With HSE06, we obtain for TiNbAl6 (No. 65) (remark: doubtful: it includes the strain energy of another functional's geometry) a formation energy from the elements of -0.47 eV/atom. With RPA@r2SCAN, we obtain for 1T-niobium disulfide (No. 164) a formation energy from the elements of -1.19 eV/atom. Measurements on NbS2 (phase not stated) find a formation enthalpy of -356 kJ/mol (298.15 K). Calculations on Al5Ga3N4As4 (R3m) with PBEsol yield a formation energy from the elements of -0.41 eV/atom. With LDA, we obtain for AuH4WNTe4 (No. 82) (remark: doubtful: it includes the strain energy of another functional's geometry) a formation energy from the elements of -0.16 eV/atom.